DFT results

[HSE06+D3] PbSnS2 (Pmn21): average volume per atom = 24.0 Å³/atom
[G0W0@r²SCAN] Bi₄Te₃Se₃ (Cm): one-shot GW band gap = 0.57 eV